Calculated properties

DFT-r2SCAN gives W2RhIr2B5 (Imm2, #44) a number of 2p electrons per boron atom in filled states of 2.5 and a B 2p-band center vs. E_F (occupied states) of -5.37 eV. DFT-r2SCAN gives Ti(AsO4)F (C2/c) a number of 2p electrons per oxygen atom in filled states of 4.9, an occupied O 2p band center relative to the valence band maximum of -2.17 eV, a number of 2p electrons per fluorine atom in filled states of 5.5 and an occupied F 2p band center relative to the valence band maximum of -3.93 eV. DFT-r2SCAN predicts that Sc2HfCu4Ge4 (Immm, #71) has a number of 3d electrons per scandium atom in filled states of 2.0, a Sc 3d-band center vs. E_F (occupied states) of -2.51 eV, a number of 5d electrons per hafnium atom in filled states of 3.1, a Hf 5d-band center vs. E_F (occupied states) of -2.82 eV, a number of 3d electrons per copper atom in filled states of 9.7 and a Cu 3d-band center vs. E_F (occupied states) of -3.90 eV. DFT-r2SCAN predicts that Rh5AuAl4 (P4/mmm, #123) has a number of 4d electrons per rhodium atom in filled states of 8.5, a Rh 4d-band center vs. E_F (occupied states) of -2.94 eV, a number of 5d electrons per gold atom in filled states of 9.7, an Au 5d-band center vs. E_F (occupied states) of -4.01 eV, a number of 3p electrons per aluminum atom in filled states of 2.0 and an Al 3p-band center vs. E_F (occupied states) of -4.46 eV. DFT-r2SCAN predicts that Ag3GaAl (Cmcm, #63) has a number of 4d electrons per silver atom in filled states of 9.8, an Ag 4d-band center vs. E_F (occupied states) of -5.49 eV, a number of 4s electrons per gallium atom in filled states of 1.3, a Ga 4s-band center vs. E_F (occupied states) of -6.36 eV, a number of 4p electrons per gallium atom in filled states of 2.4 and a Ga 4p-band center vs. E_F (occupied states) of -3.68 eV. DFT-r2SCAN predicts that CaIrZnGa (C2/m, #12) has a number of 5d electrons per iridium atom in filled states of 8.4, an Ir 5d-band center vs. E_F (occupied states) of -2.56 eV, a number of 3d electrons per zinc atom in filled states of 10, a Zn 3d-band center vs. E_F (occupied states) of -7.30 eV, a number of 4s electrons per gallium atom in filled states of 1.4 and a Ga 4s-band center vs. E_F (occupied states) of -6.75 eV. r2SCAN+rVV10 gives Th6PSe3S2 (C2/m, #12) a number of 6d electrons per thorium atom in filled states of 2.8, a number of 5f electrons per thorium atom in filled states of 0.6, a Th 5f-band center vs. E_F (occupied states) of -1.99 eV, a number of 3p electrons per phosphorus atom in filled states of 3.4, a P 3p-band center vs. E_F (occupied states) of -3.59 eV and a number of 4p electrons per selenium atom in filled states of 4.3. r2SCAN+rVV10 predicts that Rb3LaAc2Se6 (C2/m) has a number of 4p electrons per rubidium atom in filled states of 6.0, an occupied Rb 4p band center relative to the valence band maximum of -9.96 eV, a number of 5d electrons per lanthanum atom in filled states of 1.7, a number of 4f electrons per lanthanum atom in filled states of 0.2, an occupied La 4f band center relative to the valence band maximum of -0.48 eV and a number of 6d electrons per actinium atom in filled states of 1.8. r2SCAN+rVV10 predicts that C13H3BBr6F2N2S (P-1, #2) has a number of 2p electrons per fluorine atom in filled states of 5.5 and an occupied F 2p band center relative to the valence band maximum of -5.10 eV. DFT-r2SCAN gives Y4BiSeS2 (P2/m, #10) a number of 4d electrons per yttrium atom in filled states of 2.1, a number of 6s electrons per bismuth atom in filled states of 1.5, a Bi 6s-band center vs. E_F (occupied states) of -11.43 eV, a number of 6p electrons per bismuth atom in filled states of 3.9, a Bi 6p-band center vs. E_F (occupied states) of -2.71 eV and a number of 4p electrons per selenium atom in filled states of 4.7. DFT-r2SCAN predicts that Gd(OH)S (P2_1/m, #11) has a number of 1s electrons per hydrogen atom in filled states of 0.3, an occupied H 1s band center relative to the valence band maximum of -6.78 eV, a number of 3p electrons per sulfur atom in filled states of 4.8 and an occupied S 3p band center relative to the valence band maximum of -1.29 eV. DFT-r2SCAN predicts that ScZrRhCu (F-43m, #216) has a number of 3d electrons per copper atom in filled states of 9.7 and a Cu 3d-band center vs. E_F (occupied states) of -3.42 eV. DFT-r2SCAN predicts that Sr3Mg4In4 (Immm, #71) has a number of 5s electrons per indium atom in filled states of 1.6, an In 5s-band center vs. E_F (occupied states) of -5.34 eV, a number of 5p electrons per indium atom in filled states of 3.4 and an In 5p-band center vs. E_F (occupied states) of -1.39 eV. r2SCAN+rVV10 predicts that C8H13N2O5P (Pc) has a number of 2p electrons per oxygen atom in filled states of 4.8, an occupied O 2p band center relative to the valence band maximum of -3.20 eV, a number of 2p electrons per nitrogen atom in filled states of 3.2 and an occupied N 2p band center relative to the valence band maximum of -6.44 eV. DFT-r2SCAN gives ScZrCoZn (F-43m, #216) a number of 3d electrons per zinc atom in filled states of 9.9 and a Zn 3d-band center vs. E_F (occupied states) of -7.35 eV. r2SCAN+rVV10 gives C10H12N2O6S2 (P2_1/c, #14) a number of 2p electrons per carbon atom in filled states of 2.9, an occupied C 2p band center relative to the valence band maximum of -4.78 eV, a number of 1s electrons per hydrogen atom in filled states of 0.6, an occupied H 1s band center relative to the valence band maximum of -7.06 eV, a number of 2p electrons per oxygen atom in filled states of 4.9 and an occupied O 2p band center relative to the valence band maximum of -3.55 eV. r2SCAN+U predicts that LiAgCoCl6 (C2/c, #15) has a number of 4d electrons per silver atom in filled states of 9.5, an Ag 4d-band center vs. E_F (occupied states) of -3.54 eV, a number of 3d electrons per cobalt atom in filled states of 7.2, a Co 3d-band center vs. E_F (occupied states) of -3.43 eV, a number of 3p electrons per chlorine atom in filled states of 5.5 and a Cl 3p-band center vs. E_F (occupied states) of -2.05 eV. DFT-r2SCAN gives Cs3Ag2HP4O14 (P-1) a number of 3p electrons per phosphorus atom in filled states of 1.1, an occupied P 3p band center relative to the valence band maximum of -5.60 eV, a number of 2p electrons per oxygen atom in filled states of 5.0 and an occupied O 2p band center relative to the valence band maximum of -3.30 eV. r2SCAN+rVV10 gives LiLaSb2 (P4/nmm, #129) a number of 5p electrons per antimony atom in filled states of 3.8 and a Sb 5p-band center vs. E_F (occupied states) of -1.87 eV. r2SCAN+U gives CsMnPO3F3 (C222_1, #20) a number of 5p electrons per cesium atom in filled states of 6.0, an occupied Cs 5p band center relative to the valence band maximum of -6.61 eV, a number of 3d electrons per manganese atom in filled states of 4.8, an occupied Mn 3d band center relative to the valence band maximum of -3.63 eV, a number of 3p electrons per phosphorus atom in filled states of 1.0 and an occupied P 3p band center relative to the valence band maximum of -6.05 eV. DFT-r2SCAN gives Y2AuZn (P4/mmm) a number of 4d electrons per yttrium atom in filled states of 2.3, an Y 4d-band center vs. E_F (occupied states) of -2.20 eV, a number of 5d electrons per gold atom in filled states of 9.6, an Au 5d-band center vs. E_F (occupied states) of -5.14 eV, a number of 3d electrons per zinc atom in filled states of 9.9 and a Zn 3d-band center vs. E_F (occupied states) of -7.27 eV. r2SCAN+rVV10 gives C11H13NO3S (P-1) a number of 2p electrons per carbon atom in filled states of 2.9, an occupied C 2p band center relative to the valence band maximum of -4.06 eV, a number of 1s electrons per hydrogen atom in filled states of 0.7, an occupied H 1s band center relative to the valence band maximum of -4.32 eV, a number of 2p electrons per oxygen atom in filled states of 4.7 and an occupied O 2p band center relative to the valence band maximum of -2.91 eV. r2SCAN+rVV10 predicts that BiSbS3 (Pnma) has a number of 6s electrons per bismuth atom in filled states of 2.0, an occupied Bi 6s band center relative to the valence band maximum of -9.97 eV, a number of 6p electrons per bismuth atom in filled states of 2.2, a number of 5s electrons per antimony atom in filled states of 1.9, an occupied Sb 5s band center relative to the valence band maximum of -7.96 eV and a number of 5p electrons per antimony atom in filled states of 2.3. DFT-r2SCAN predicts that K2Te2O5 (P2_1/c, #14) has a number of 3p electrons per potassium atom in filled states of 6.0, an occupied K 3p band center relative to the valence band maximum of -11.72 eV, a number of 5s electrons per tellurium atom in filled states of 1.3, an occupied Te 5s band center relative to the valence band maximum of -8.05 eV, a number of 5p electrons per tellurium atom in filled states of 2.0 and an occupied Te 5p band center relative to the valence band maximum of -3.94 eV.